Simulation summary

With HSE06, we obtain for Sr6AlGaO2 in Fm-3m (remark: doubtful: the cell and its end members may not have kept one structure) a mixing energy relative to Sr3GaO and Sr3AlO in the Pm-3m structure of 0.221 meV per atom.